When Ag in place of one Mo atom 1.1 Å below the Si-terminated tetragonal MoSi2(112) surface is calculated with r2SCAN+rVV10 on rescaled rev-vdW-DF2 geometries (remark: the same calculation in rev-vdW-DF2 missed its lab check on pure metals; metastable, as a structure with a displaced host atom lies lower), the E_f(Ag_Mo) with respect to solid Ag and Mo is 3.25 eV and the energy of segregation from the corresponding site 5.0 Å deep to this site (negative if favorable) is -0.88 eV.